First-principles data

Crystal, Symmetry, System, Method, Remark, Result
HfTiAsP, P-3m1, "(11-20) surface, 5.4 Å film", rev-vdW-DF2, -, N(E) within ~0.2 eV of EF 0.490 states/eV per atom
MnPt₂Cu₆, C2/m, "(100) surface, 10.5 Å film", HSE06, not the ground state, N(E) within ~0.2 eV of EF 0.270 states/eV per atom; spin polarisation near the Fermi level -2.90 %; largest local magnetic moment (spin contribution) 4.247 μB
Fe2PtPd, P4/mmm, -, PBEsol, -, cell length a 2.677 angstrom; length of lattice vector c 14.84 angstrom; volumetric mass density 12.90 g/cm3; average nearest-neighbor distance ⟨dNN⟩ 2.649 angstrom; minimum interatomic distance 2.643 angstrom
PdNiCu, I4mm, "(110) surface, 9.4 Å film", r²SCAN, -, average nearest-neighbor distance ⟨dNN⟩ 2.456 angstrom; z_max − z_min of the slab's atomic positions 7.760 angstrom; minimum interatomic distance 2.404 angstrom
BaZnO₂, Pna2₁, -, GAM, doubtful: it includes the strain energy of another functional's geometry, formation energy per atom -1.7 eV atom⁻¹
Ta2Co3Ni3Al4, I4/mmm, -, r²SCAN, -, N(E) within ~0.4 eV of EF 0.644 states/eV per atom; mixing energy relative to TaCo₃Al₂ and TaNi₃Al₂ in the P4/mmm structure 13.81 meV/atom
ZnAlSbTe, R3m, -, r²SCAN, -, effective mass of electrons 0.14 m0
Pd₂Ni, C2/m, "Ag incorporated on the Pd sublattice (Ag_Pd) (12-fold site), 1 in 24", PBEsol, -, substitution energy 0.2 eV
Tl₃Al₂GaSe₄Te₂, Cm, -, HSE06+D3(BJ), doubtful: it includes the strain energy of another functional's geometry, mixing energy relative to Tl₃Ga₃Se₄Te₂ and Tl₃Al₃Se₄Te₂ in the Cm structure -16.59 meV/atom
Y2RuAgC, P4/mmm, -, HSEsol, -, N(E) within ~0.4 eV of EF 0.366 states/eV per atom
ScSH, P-6m2, "(11-20) surface, 6.9 Å film", PBEsol, -, E_vac − E_CBM 3.7 eV
Na₂CdTiO₄, I4̄, "P incorporated on the O sublattice (P_O), 1 in 16", PBEsol+U, -, total magnetic moment per cell 1 μB; largest local magnetic moment (spin contribution) 0.729 μB